{"formula": "MnNi5", "sg": "No. 65", "case": "(010) face, t_film = 5.2 Å", "xc": "PBEsol+SOC", "net magnetic moment [μB/atom]": 0.9}
{"formula": "LaMnTiGe2", "sg": "I-4m2", "xc": "r2SCAN", "remark": "doubtful", "net magnetic moment [μB/atom]": 0.4}